First-principles data

1. non-crystalline In–Ga–Zn oxide with [In]:[Ga]:[Zn] = 1:3:2, O vacancy holding two H (charge +1; as one H on metal and a hydroxyl; the missing O was bonded to 2 Ga and 2 Zn; nearest metals Zn at 1.7 Å, Ga at 1.9 Å, Ga at 2.3 Å, Zn at 2.5 Å and Ga at 3.4 Å): DFT-r2SCAN (remark: not checked against measurements; a learned potential made the glass; it may ionize in a larger cell; this form is never the stable one in HSE06) rms EPR linewidth ΔB_rms (whole pattern, In, Ga and H hyperfine structure) 63.1 mT, root-mean-square width of the entire electron spin resonance spectrum arising from indium, gallium and hydrogen hyperfine interactions (neglecting the nucleus that broadens it most) 38.4 mT, spin delocalization (participation ratio, fraction of the ~170-atom cell) 0.059
2. H_i in a-In-Ga-Zn-O (In:Ga:Zn = 2:1:3), 162-atom model no. 4: HISS (remark: a learned potential made the glass; not checked against measurements; the trap may ionise in a larger cell) depth of the thermodynamic transition level ε(+1/-1) below the CBM, using the most stable site for each charge -0.54 eV
3. gas-phase reaction Hf(MeCp)(OiPr)3 → Hf(MeCp)(OiPr)2 + OiPr: PBE0-D3(BJ) (remark: not checked against measurements) BDE at 298 K 454.5 kJ/mol, entropy change of the reaction at 298 K and 1 bar 193 J/(mol K)
4. amorphous InGaZnO4 (cooled at 270 K/ps), O atom (bonded to 3 Ga; to 1 In and 3 Ga without the defect; 3.61 Å from the defect) at interstitial H (charge -1; as a hydroxyl; nearest metals Ga at 2.5 Å, Ga at 2.6 Å, Zn at 2.6 Å, In at 2.7 Å and Ga at 2.8 Å): HSE06 on r²SCAN geometries (remark: such values missed their lab check; a learned potential made the glass; it may ionize in a larger cell; metals trap two of the electrons, and in HSE06 such forms are almost never as stable as charge +1; includes a lasting rearrangement of the glass) ¹⁷O quadrupole coupling constant (C_Q) 3.36 MHz
5. second intermediate in the aqueous cleavage of the Si-O bond of Si(OH)F2-OSi(OH)3 (a cluster model of SiO2) by water (helped by H3PO4), 3 further explicit waters, etchant at 1 mol/L, associative path; at this point: adduct: ωB97M-V/SMD//B3LYP-D4 Si–O(leaving group) Wiberg bond index 0.66, intrinsic atomic orbital partial charge on the central silicon atom 1.96 e, leaving-oxygen IAO charge -1.02 e
6. hydroxylated (0001) surface of α-Al2O3 with a bridging OH density of 15.3 nm⁻², C atom (bonded to H and 2 C; one of 5 alike) of intact adsorbed MgCp2, surface coverage 0.73 nm⁻²: r²SCAN ΔSCF on r²SCAN+rVV10 geometries (remark: not checked against measurements; partly dissociated, with a bond stretched by over 18%) C 1s core-level shift with respect to C bound to H, 2 C and Mg in gas-phase magnesocene -2.78 eV, initial-state part of the C 1s shift (relative to C bonded to H, 2 C and Mg in gaseous MgCp2) -1.77 eV, final-state (screening) part of the C 1s shift (relative to C bonded to H, 2 C and Mg in gaseous MgCp2) -1.01 eV
7. Ir substituting for Ti in amorphous TiN, sample mean, one value per site: PBEsol on r²SCAN geometries (remark: not checked against measurements; a learned potential made the glass) substitution energy relative to bulk Ir and bulk Ti 3.68 eV
8. the gas-phase dissociative ionization e⁻ + WCl5(OH2) → WCl4(OH2)⁺ + Cl + 2 e⁻: r²SCAN-D4//ωB97X-D3(BJ) (remark: not checked against measurements) minimum energy thermochemically required for the reaction at 0 K 10.40 eV
9. HCO(ads) → CH(ads) + O(ads) on Ir(111) with a preadsorbed CH density of 5.8 nm⁻², supercell area of 1.03 nm²: rev-vdW-DF2 (remark: not checked against measurements) energy change of the surface reaction, each species adsorbed on its own 0.32 eV
10. gas-phase protolysis RuCp2 + HCOOH → Ru(HCOO)Cp + CpH: transition-state theory with Eckart tunneling on ωB97M-V//ωB97X-D3(BJ) (remark: this method missed its lab check on rates) log₁₀ of the second-order rate constant (cm³ molecule⁻¹ s⁻¹) in the infinite-pressure limit at 100 °C -40.6, log₁₀ of the second-order rate constant (cm³ molecule⁻¹ s⁻¹) in the infinite-pressure limit at 200 °C -34.8, log₁₀ of the second-order rate constant (cm³ molecule⁻¹ s⁻¹) in the infinite-pressure limit at 300 °C -31.1, log₁₀ of the second-order rate constant (cm³ molecule⁻¹ s⁻¹) in the infinite-pressure limit at 400 °C -28.4
11. aqueous cleavage of the Ge-O bond of GeF3-OSiH3 (a cluster model of SiGe's oxide) by H2O2 (keeping its O-O bond), 3 additional explicit water molecules, 1 M etchant, associative mechanism: LC-ωPBE-D3(BJ)/SMD//B3LYP-D4 (remark: this method missed its lab check) free energy of the pre-reaction complex with respect to the isolated reactants at 25 °C 36.4 kJ/mol, Gibbs free energy of the first intermediate (adduct) relative to the separated reactants at 25 °C -4.8 kJ/mol, Gibbs free energy of TS2 (Ge–O bond formation) relative to the separated reactants at 25 °C 4.4 kJ/mol, Gibbs energy ΔG of the 2nd intermediate (addition complex) relative to the infinitely separated reactants at 25 °C -12.9 kJ/mol, ΔG(INT3, adduct) vs. separated reactants at 25 °C -17.5 kJ/mol, relative Gibbs energy of TS4 (Ge-O bond breaking, 25 °C, separated reactants set to zero) 17.9 kJ/mol
12. fluorinated monoclinic HfO2(-111), with 18.3 F per nm², reaction HfBr4* → Hf vacancy + HfBr4(g) at a top Hf atom (originally bonded to already come out onto the surface, 6.3 Å from its site, and has 6 F), in a rebuilt form of the surface, 1.31 nm² cell: RPBE//r²SCAN+rVV10 (remark: not checked against measurements; a state may be metastable; the surface has many rebuilt forms, and lower ones may exist; the surface is metastable, as it has a lower form) energy change on desorption of the etch product 0.56 eV
13. wurtzite Al0.67Sc0.33N containing 8.33 at.% gadolinium relative to total cations, zero stress, single Al28Sc16Gd4N48 SQS, lowest-energy unconstrained switching path found, 48 f.u. reversed: r²SCAN+rVV10 (remark: 4f levels left out) cell volume per cation at the saddle point 24.26 Å³, saddle-point c/a ratio 1.473, calculated E_gap (at the transition state) 2.7 eV
14. CH3CCH adsorbed on the W(110) surface: rev-vdW-DF2 nearest-neighbour C_ads–W_surf distance 2.15 Å, C–H bond length in the adsorbate 1.10 Å, longest carbon-carbon bond length in the adsorbate 1.52 Å
15. monolayer GeS in the SnS structure, biaxial strain ε = -2%, relaxation started from a polar configuration: r²SCAN+rVV10 (remark: not checked against measurements) armchair lattice constant 4.504 Å, length of the zigzag lattice vector 3.464 Å, thickness from atomic positions (z_max − z_min) 2.63 Å, metal off-centring along the armchair axis 0.634 Å, 2D in-plane polarisation 560 pC/m, effective charge per metal atom averaged over the polar displacement 4.3 e
16. gas-phase dissociative electron attachment e⁻ + VCl3(OEt) → VCl2(OEt)⁻ + Cl: B2GP-PLYP-D3(BJ)//ωB97X-D3(BJ) (remark: not checked against measurements) minimum energy thermochemically required for the reaction at 0 K 1.43 eV
17. β-gallia in C2/m, C-for-O substitution (CO), minimum-energy configuration at every charge state: DFT-HSE06 (remark: not checked against measurements) ΔE^f (q = 0, hydrostatic, ΔV/V_0 = -1.5%) 98 meV, ΔE^f (q = 0, hydrostatic, ΔV/V_0 = +1.5%) -97 meV, E_form(ε_biax = -2%) − E_form(ε_biax = 0), (001) plane, q = 0 512 meV, E_form(ε_biax = +2%) − E_form(ε_biax = 0), (001) plane, q = 0 -484 meV, ΔE^f (q = 0, σ ∥ [100], ε = -1%) 103 meV, ΔE^f (q = 0, σ ∥ [100], ε = +1%) -98 meV
18. cubic yttrium(III) oxide in Ia-3, Na-for-Y substitution (NaY), lattice site of multiplicity 8 and Wyckoff letter a, bonded to 6 O, bond lengths averaging 2.28 Å: DD-RSH-CAM (remark: the host's gap may be too wide) trap level E_t − E_v (3+/4+) 0.87 eV, trap depth E_c − E_t (3+/4+) 6.21 eV, trap level E_t − E_v (2+/3+) 1.41 eV, trap depth E_c − E_t (2+/3+) 5.67 eV, trap level E_t − E_v (+/2+) 1.66 eV, trap depth E_c − E_t (+/2+) 5.42 eV
19. Σ9 (114)[1-10] symmetric tilt grain boundary in diamond-cubic Ge: DFT-r2SCAN (remark: not checked against measurements; a lower structure may exist; may depend on the cell's size; the boundary is a wide layer) E_GB 0.360 J m⁻², ΔV/A 0.37 Å
20. sinoite (disilicon dinitride oxide), Y-for-Si substitution (YSi): DFT-r2SCAN unpaired-electron count n_unp at a net charge of +3 0.0, unpaired-electron count n_unp at a net charge of 0 1, unpaired-electron count n_unp at a net charge of -1 0.0
21. the gas-phase dissociative electron attachment e⁻ + CoOF2 → CoOF⁻ + F: r²SCAN-D4//ωB97X-D3(BJ) (remark: not checked against measurements) minimum energy thermochemically required for the reaction at 0 K 0.86 eV
22. amorphous ternary oxide containing indium and zinc in a mole ratio of 1 to 5, O atom (bonded to 4 Zn; 3.42 Å from the defect) at an O vacancy (charge 0; the missing O was bonded to 1 In and 3 Zn; nearest metals Zn at 1.7 Å, Zn at 1.8 Å, Zn at 2.1 Å, In at 2.2 Å and Zn at 2.9 Å): DFT-r2SCAN (remark: not checked against measurements; a learned potential made the glass; it may ionize in a larger cell; with the core hole its sign may differ) initial-state O 1s core-level binding energy shift relative to the O average in the defect-free film -0.23 eV, initial-state contribution to the O 1s binding energy shift, referenced to the same atom with no defect present -0.02 eV
23. one K atom on free-standing monolayer 1H-MoTe2 with one Te vacancy in the upper face: HSE06+rVV10 on r²SCAN+rVV10 geometries (remark: not checked against measurements) energy barrier for penetration through the sheet from above, measured from the landing site 5.27 eV, through-layer migration barrier for an atom landing on the lower face, relative to its landing site 4.73 eV
24. 4H-carborundum, Ga-for-C substitution (GaC), 4H, C(h) site, charge state +1, 2 unpaired electrons: DFT-HSE06 (remark: its small supercell probably lowers the symmetry; from a small supercell, whose images affect the defect strongly) smallest eigenvalue of the on-site force-constant matrix of Ga 14.5 eV/Å², intermediate principal value of the onsite force-constant tensor Φ_ii of the gallium atom 14.7 eV/Å², maximum principal value of the onsite force-constant tensor Φ_ii of the gallium atom 24.6 eV/Å²
25. V_O defect in the interface region of a-HfO2 on a-InGa3Zn2O8, 0.7 Å into the a-InGa3Zn2O8 from interface 2: DFT-HSE06 (remark: one site in one model; a metastable level; the glass itself may hold the carrier; this method missed its lab check) trap energy E_T − E_V for the +1/0 transition, with respect to the a-InGa3Zn2O8 valence band 2.61 eV
26. V_O defect in the interface region of a-ZrO2 on a-Al2O3, 0.6 Å into the amorphous ZrO2 from interface 1, total charge +1, reaction: H in the O vacancy → the vacancy + H on a nearby anion: r²SCAN + transition-state theory with a kT/h prefactor (remark: one path at one site in one model; not checked against measurements) order of magnitude, log10(k/s⁻¹), of the forward rate with zero-point vibrational energy correction at 125 °C -20.0, order of magnitude, log10(k/s⁻¹), of the forward rate with zero-point vibrational energy correction at 400 °C -6.3, log10 of the reverse-reaction rate per second with zero-point vibrational energy correction, 125 °C 7.5, log10 of the reverse-reaction rate per second with zero-point vibrational energy correction, 400 °C 10.0
27. gas-phase reaction AlHMe2 + H2O → AlHMe(OH) + CH4: transition-state theory on r²SCAN-D4//PBE0-D3(BJ) (remark: not checked against measurements; the reactants first form a complex; the barrier from the reactants' complex may be much higher) log10(k′/s⁻¹), with k′ the pseudo-first-order rate constant at 100 Pa co-reactant and 200 °C 5.6, log10(k′/s⁻¹), with k′ the pseudo-first-order rate constant at 100 Pa co-reactant and 300 °C 5.1, log10(k′/s⁻¹), with k′ the pseudo-first-order rate constant at 100 Pa co-reactant and 400 °C 4.7
28. amorphous In-Ga oxide (In:Ga = 1:5), O atom (bonded to 3 Ga; 3.62 Å from the defect) at an O vacancy holding one H (charge -1; as H on metal; the missing O was bonded to 3 Ga; nearest metals Ga at 1.9 Å, Ga at 2.0 Å, Ga at 2.6 Å, Ga at 3.2 Å and Ga at 3.4 Å): DFT-r2SCAN (remark: not checked against measurements; a learned potential made the glass; metals trap two of the electrons, and in HSE06 such forms are almost never as stable as charge +1; without the cell's charged background, about 0.2 eV higher per unit of positive charge; with the core hole its sign may differ) initial-state O 1s core-level binding energy shift relative to the O average in the defect-free film -0.14 eV, initial-state contribution to the O 1s binding energy shift, referenced to the same atom with no defect present -0.15 eV
29. the Σ3 (22-1)/(001)[1-10] asymmetric tilt grain boundary in fluorite NiSi2: PBEsol + Landauer transport (remark: the same calculation in r2SCAN missed its lab check on pure metals' clean boundaries) AR 2.54 fΩ m², average reflection probability R for electrons incident from the (22-1) grain 61.3 %, average reflection probability R for electrons incident from the (001) grain 57.1 %, Landauer–Büttiker conductance per unit area 0.2331 ×10¹⁵ S/m²
30. clean NiSi(010) slab (Miller indices referred to the Pnma cell with b shortest), surface Ni atom (bonded to 5 Si, and to I of the adsorbate; level with the adsorbate-free surface's top heavy atom) beside reacted SiH2I2 (split into SiH2 (on Ni and Si), I (on Ni) and I (on Si)), surface coverage 0.89 nm⁻²: r²SCAN ΔSCF on r²SCAN+rVV10 geometries (remark: its lab check passed, but had no case like this; the thin slab distorts; the surface is metastable, as it has a lower form; other products may be lower) Ni 2p3/2 BE shift from the substrate signal -1.07 eV, Ni 2p3/2 core-level shift excluding final-state screening, relative to the same line of the substrate -0.79 eV, screening component of the substrate-referenced nickel 2p3/2 binding-energy shift -0.28 eV
31. wurtzite GaN in P63mc, Si on N's site, net spin 1 μB at charge 0 and 0 μB at charge -1: HISS (remark: such values missed their lab check) photon energy of vertical emission on electron capture at charge 0, if radiative 1.33 eV, vertical absorption energy for exciting an electron from the defect at charge -1 to the conduction band 2.54 eV, vertical emission energy for radiative hole capture at charge state -1 1.52 eV, E_opt (vertical), hole photoionization to the valence band from charge 0 2.73 eV
32. amorphous ternary oxide containing gallium and zinc in a mole ratio of 2 to 1, O vacancy holding one H (charge 0; as H on metal; the missing O was bonded to 2 Ga and 1 Zn; nearest metals Zn at 1.6 Å, Ga at 1.9 Å, Ga at 2.2 Å, Zn at 3.3 Å and Zn at 3.6 Å): DFT-r2SCAN (remark: not checked against measurements; a learned potential made the glass; this form is never the stable one in HSE06) rms EPR linewidth ΔB_rms (whole pattern, In, Ga and H hyperfine structure) 56.7 mT, root-mean-square width of the entire electron spin resonance spectrum arising from indium, gallium and hydrogen hyperfine interactions (neglecting the nucleus that broadens it most) 14.2 mT, spin delocalization (participation ratio, fraction of the ~170-atom cell) 0.046